Simulation summary

compound, symmetry, functional, bipolar splitting [eV]
beta-O4TeV, -, r2SCAN+U, 0.00
Cu5O2(AsO4)2, P-1, r2SCAN+U+rVV10, 0.00
Cs3Mn3O16V4, "P-1, #2", r2SCAN+U, 0.00